Calculated properties

HSE06 run on In on Si's site with added H near the interface of SiO2 on Si0.75Ge0.25(001) strained to Si, Si0.75Ge0.25 side of interface 1, d = 3.5 Å (remark: one site in one model; shallow levels aren't counted) finished: sole stable charge state within the Si0.75Ge0.25 band gap = 0.00 e